{"compound": "tetragonal TaCuAl6", "space_group": "P4/mmm, no. 123", "method": "rMS-RPBEl", "mean density of states in a window of roughly ±0.4 eV centred on EF [states/eV per atom]": 0.505}